First-principles data

(Y, Al) co-substituted perovskite BaTiO₃ (3 Y on Ba sites and 3 Al on Ti sites per 8 formula units), one quasi-random cell, stress-free, space group P1 by DD-PBE0 on r2SCAN+rVV10 geometries (remark: not checked against measurements) -> calculated bandgap energy 3.8 eV
perovskite-phase SrZrO₃ with 1 yttrium substituted for zirconium and 1 hydrogen interstitial for every 8 formula units, lowest arrangement found, stress-free, space group P1 by PBEsol (remark: not checked against measurements) -> calculated bandgap energy 3.5 eV
AlN (wurtzite), Be content 16.7% and Ge content 16.7% of cation sites, stress-free, one quasi-random Al32Be8Ge8N48 cell by HSE06 on r2SCAN+rVV10 geometries (remark: this method missed its lab check) -> calculated bandgap energy (counting any defect levels) 4.3 eV
nonpolar orthorhombic Pbcn polymorph of Hf₀.₇₅Zr₀.₂₅O₂ at an Ti cation fraction of 6.25%, stress-free, one quasi-random Hf23Zr7Ti2O64 cell by HSE06 on r2SCAN+rVV10 geometries (remark: not checked against measurements) -> calculated bandgap energy (counting any defect levels) 5.3 eV